First-principles data

Pb3Zr2TiO9 (P3m1) by DFT (r2SCAN) => distance to the next valence band 0.42 eV
ordered Mg$_{0.75}$Hg$_{0.25}$Se (#31) by r²SCAN+rVV10 => distance to the next valence band 0.00 eV